Computed values

Formula & Space group & System & Functional & Longest distance from Zn to its first shell of neighbours [Å] & Change in volume [%] \\
\hline
Mg$_3$Cd$_2$Zn$_3$O$_8$ & Cm & at 6 GPa & DFT (r2SCAN) & 1.984 & -4.241 \\